The reaction H* + H* → H2(g) (recombinative desorption) at an atom of a step's edge and a top atom bonded to it (Si-H and C-H) on H-terminated 4H-SiC(0001̄) with bilayer steps (slab model with a 2.62 nm² lateral cell) was studied in ωB97M-V//r2SCAN+rVV10 (remark: r2SCAN+rVV10 missed its lab check on barriers), where its energy barrier equals 3.64 eV and its backward barrier from the adsorbed products equals 0.70 eV. gaseous Hf(NMe2)2(OEt) (name: bis(dimethylamido)(ethoxo)hafnium) was studied in ωB97X-D3(BJ), where its zero-point vibrational energy (ZPVE) equals 6.356 eV. Within B2GP-PLYP-D3(BJ)//ωB97X-D3(BJ), the dissociative attachment process e + RuClBr₂ → Cl + RuBr₂⁻ in the gas phase (remark: not checked against measurements) is found to have a thermodynamic threshold energy at 0 K of -0.23 eV. A Ga atom (bonded to 4 O; 3.54 Å from the defect) at an O vacancy holding two H (charge +2; as one H on metal and a hydroxyl; the missing O was bonded to 3 Ga; nearest metals Ga at 2.0 Å, Ga at 2.2 Å, Ga at 2.6 Å, Ga at 3.2 Å and Ga at 3.4 Å) in amorphous InGaO_x (In/Ga = 1/5) was studied in HSE06 on r2SCAN geometries (remark: such values missed their lab check; a learned potential made the glass), where its quadrupole interaction constant C_Q of the ⁷¹Ga nucleus equals 14.6 MHz. (Mg, Ta) co-doped layered hexagonal AlN with 16.7% Mg and 8.33% Ta on the cation sites, layers held flat (in-plane cell vectors of the wurtzite phase's (0001) plane scaled by +1% biaxial strain, one special quasi-random Al₃₆Mg₈Ta₄N₄₈ cell) was studied in r2SCAN+rVV10 (remark: not checked against measurements), where its ΔE relative to the wurtzite film equals 246.3 meV per formula unit. The Mg_Al–Hᵢ pair in α-aluminium oxide (charge +1, spin 1/2, about C1 symmetry, nucleus: Al with 6 O at 1.84 to 2.05 Å, 1.99 Å from the atom with the most spin) was studied in DFT-HSE06 (remark: this charge is never the stable one; the sign means little, as η is near 1), where its aluminum-27 nuclear quadrupole coupling eQV_zz/h equals -5.77 MHz and its EFG asymmetry (V_xx − V_yy)/V_zz equals 0.90. near-interfacial O_i defect in a SiO₂/Si₃N₄ stack (within amorphous SiO₂, 1.9 Å off interface 1, attached to 2 Si in charge state q = +2, to 2 Si in charge state q = -2) was studied in DFT-HSE06 (remark: one site in one model; a metastable level; includes a wider rearrangement of the stack; this method missed its lab check; includes rebonding), where its energy of the vertical -2 → -1 charge transition level measured from the valence band edge of amorphous Si₃N₄ equals 0.06 eV, its relaxation energy after the vertical transition from charge -2 to -1 equals 1.11 eV and its mass-weighted displacement ΔQ between charge states -1 and -2 equals 9.4 amu^½ Å. Within DFT-HSE06, interstitial H near the HfO₂/Si(001) interface (0.6 Å into the Si from interface 1, the upper (001) face of Si against HfO2, bonded to 1 O at charge +1, bonded to 1 Hf + 1 Si at charge -1) (remark: one site in one model; a metastable level; this method missed its lab check; includes rebonding) is found to have a mass-weighted displacement ΔQ between charge states 0 and -1 of 10.7 amu^½ Å. Within rev-vdW-DF2, Cl substituting for one Ru atom 2.3 Å beneath the stepped Ru(10-15) surface (remark: this method missed its lab check on pure metals; metastable, as the impurity lies over 1 eV lower away from the site) is found to have a reaction energy for substituting Cl for Ru, consuming HCl(g) and yielding ½ H₂(g) and Ru(s) of 4.04 eV and an energy change on moving the impurity to this site from an equivalent site 3.9 Å below the surface of -0.14 eV. Within RPBE on r2SCAN+rVV10 geometries, Ga single atom on freestanding 1H-MoS₂ (monolayer) with a 21.8° tilt grain boundary of 5-7 dislocation cores and S-S bonds (remark: not checked against measurements; assumes that the spin changes freely) is found to have a penetration barrier through the sheet from the landing site of 1.48 eV. Within r2SCAN+rVV10, Cl_S in a puckered GeS single layer without substrate (remark: the same atoms are lower as another defect; not checked against measurements) is found to have a formation energy of the neutral defect, referenced to Cl₂ gas and α-S of 0.55 eV. wurtzite GaN containing 41.7 at.% scandium relative to total cations (cell and ions relaxed to zero stress, one Ga₂₈Sc₂₀N₄₈ SQS cell, single ferroelectric domain) was studied in DFT-HSE06 (remark: the same calculation in r2SCAN+rVV10 missed its lab check), where its piezoelectric strain constant d33 equals 16.5 pm/V, its piezoelectric strain constant d31 equals -6.2 pm/V, its piezoelectric strain constant d15 equals -2.8 pm/V and its substrate-clamped piezoelectric response d33,f along c equals 8.95 pm/V. Within r2SCAN+rVV10, wurtzite Al₀.₇₅Sc₀.₂₅N containing 12.5 at.% yttrium relative to total cations (zero stress, one Al₃₀Sc₁₂Y₆N₄₈ special quasirandom structure (SQS)) is found to have an average Born effective charge of N perpendicular to the c axis of -2.80 e and a mean BEC of N along c of -2.98 e. An O atom (in C3H9O3Si; bonded to 2 O) of the adsorbed product of the step O-SiMe3* + O3 → O-SiMe2(OOOMe)* (earlier: SiMe3(NMe2) binds at O-H and loses NMe2 as HNMe2) on α-cristobalite SiO₂(101) with 4.9 Q³ silanols/nm² (adsorbate coverage of 0.61 per nm²) was studied in PBEsol ΔSCF on r2SCAN+rVV10 geometries (remark: its lab check passed, but had no case like this; the product may have lower forms; less sure, as electrons probably drifted into a level that the hole pulls down), where its binding energy E_b of the oxygen 1s level with respect to the vacuum level of the surface without adsorbates (calibrated to one measured line) equals 540.98 eV and its O 1s binding energy shift relative to the substrate peak equals 3.04 eV. Within transition-state theory with Eckart tunneling on ωB97M-V//ωB97X-D3(BJ), the gas-phase reaction HfCpCl3 + Si(OH)(OSiH3)3 → Hf(OSi(OSiH3)3)Cl3 + CpH (second reactant: a molecular model of a lone silanol; surface modeled: silica) (remark: not checked against measurements; another of the model's groups binds in the highest saddle, which may lie too low) is found to have a log₁₀ of the second-order rate constant (cm³ molecule⁻¹ s⁻¹) in the infinite-pressure limit at 100 °C of -25.5, a log₁₀ of the second-order rate constant (cm³ molecule⁻¹ s⁻¹) in the infinite-pressure limit at 200 °C of -24.1, a log₁₀ of the second-order rate constant (cm³ molecule⁻¹ s⁻¹) in the infinite-pressure limit at 300 °C of -23.1 and a log₁₀ of the second-order rate constant (cm³ molecule⁻¹ s⁻¹) in the infinite-pressure limit at 400 °C of -22.4. The band of the umbrella of CH3 bonded to Si (3 modes per cell) at the reacting site after the step N-H* + SiMe3(NMe2) → N-SiMe3* + HNMe2 on Si(100)-2×1 saturated with one NH₂ and one H per dimer (NH₂ groups aligned on one side of the row) (computational cell 1.2 nm² in area) was studied in DFT-PBEsol (remark: not checked against measurements; the product may have lower forms), where its surface-normal component of the infrared intensity per cell equals 1.4 km/mol. Within r2SCAN+rVV10, trisilylamine adsorbed on bare InP(110) (coverage 0.68 per nm², intact) (remark: this method missed its lab check) is found to have an adsorption energy E_ads (negative = exothermic) of -0.80 eV. An O atom (bonded to 2 In and 1 Ga at 1.87 to 2.36 Å) in amorphous InGaZnO_x (In/Ga/Zn molar ratio 3/1/2) (melt-quench model no. 3, without defects) was studied in r2SCAN with semicore states (remark: such values missed their lab check; a learned potential made the glass; the sign means little, as η is near 1), where its ¹⁷O quadrupole coupling constant (C_Q) equals 1.93 MHz. The reaction In* + 3 F* + 2 Sn(acac)2(g) → In vacancy + InF(acac)2(g) + 2 SnF(acac)(g) at a top In atom (originally bonded to 6 F) on (011̄2)-oriented InF₃ surface (periodic surface cell, 1.17 nm² in area) was studied in HSE06-D3(BJ)//r2SCAN+rVV10 (remark: r2SCAN+rVV10 missed its lab check on which materials etch), where its overall reaction energy per atom removed equals 3.10 eV. Within ωB97M-V//ωB97X-D3(BJ), the dissociative attachment process e + AsCl₃ → Cl + AsCl₂⁻ in the gas phase (remark: not checked against measurements; a ground state's spin is unsure) is found to have a thermodynamic threshold energy at 0 K of 1.38 eV. HfI4 adsorbed on a full inhibitor layer of acetic acid (bound by AcOH + NH2* → C2H3O2* + NH3; 4.3 per nm²) on amorphous Si₃N₄ with 4.3 NH₂ and 4.3 NH per 100 Å² of surface (1.16 nm² of surface per supercell) was studied in HSE06-D3(BJ)//r2SCAN+rVV10 (remark: not checked against measurements; one patch of a glass that a learned potential made; the slab has a lower form), where its adsorption energy of the intact molecule, negative when bound equals -1.61 eV. Within ωB97X-D3(BJ), gaseous WO2(NH2) (name: amidodioxotungsten) is found to have a zero-point vibrational energy (ZPVE) of 0.863 eV, a harmonic frequency of the softest vibrational mode of 101 cm⁻¹ and a highest harmonic frequency of 3666 cm⁻¹. B₂BaIr₂ (I4/mmm, No. 139) (crystal structure from r2SCAN) was studied in DFT-r2SCAN, where its mean Fermi velocity v_F equals 5.86 ×10⁵ m/s. the first transition state in the aqueous cleavage of the Si-Si bond of Si(SiH3)F2-SiH3 (a cluster model of silicon) by HF (4 further explicit waters, etchant at 1 mol/L, associative path; at this point: Si-F forms and H transfer) was studied in ωB97M-V/SMD//B3LYP-D4, where its Wiberg bond index of the Si–Si bond to the leaving group equals 0.94, its intrinsic atomic orbital partial charge on the central silicon atom equals 1.15 e, its intrinsic atomic orbital (IAO) charge of the departing silicon equals 0.37 e and its Wiberg bond order of the Si–F bond being formed equals 0.11.